First-principles data

| Compound | Symmetry | System | Method | Computed E<sub>gap</sub> [eV] |
|---|---|---|---|---|
| Y3Sc3InN7 | R3m | - | DFT (PBEsol) | 0.26 |
| ordered Sn<sub>0.5</sub>Ge<sub>0.5</sub>O<sub>2</sub> | P2/c | (001) plane strained biaxially by +2% | HSE06@PBE | 2.57 |
| K<sub>3</sub>Cl<sub>2</sub>Br | P-3m1 | (0001) plane strained biaxially by +1% | PBE0 | 6.56 |
| ordered CdTe<sub>0.75</sub>Se<sub>0.25</sub> | P-43m | (111) in-plane biaxial strain of +3%, no out-of-plane cell relaxation | HSE06@PBE | 1.15 |